compound & method & remark & log10(k$_{1}$/s⁻¹), forward step, T = 200 °C & log10(k$_{1}$/s⁻¹), forward step, T = 300 °C & log10(k$_{1}$/s⁻¹), forward step, T = 400 °C & log10 of the reverse reaction rate per site in s⁻¹ at unit coverages and 300 °C \\
\hline
splitting of CHC(C)O* into co-products CCO* and CH* on the (211) face of rhodium & harmonic transition-state theory on RPBE//rev-vdW-DF2 & - & 2.3 & 4.2 & 5.6 & 0.5 \\
surface reaction cyclo[C(CCH$_{3}$)CCHCHCH](ads) → cyclo[C(CCH$_{2}$)CCHCHCH](ads) + H(ads) on NiAl(110) with mixed Al/Ni termination & harmonic transition-state theory on r²SCAN+rVV10//rev-vdW-DF2 & the same calculation in rev-vdW-DF2 missed its lab check on barriers & 8.1 & 8.9 & 9.5 & 7.4 \\